DFT results

PBEsol run on Fe3W (Pm-3m, no. 221) finished: magnetic moment = 0.4 μ_B/atom